Task: estimate the r²SCAN result for zincblende silver(I) bromide.
Answer: largest harvesting figure e31,f²/ε 3.7 GPa